Formula	Space group	Method	Remark	Energy relative to the I4/m ordering [meV atom⁻¹]
Sr2ScNbO6	No. 124	HSEsol	doubtful: it includes the strain energy of another functional's geometry	24.06
Sr2TiPtO6	No. 127	optB88-vdW	doubtful: it includes the strain energy of another functional's geometry	5.913
Sr2RuMnO6	No. 124	DFT-PBEsol	doubtful	-15.89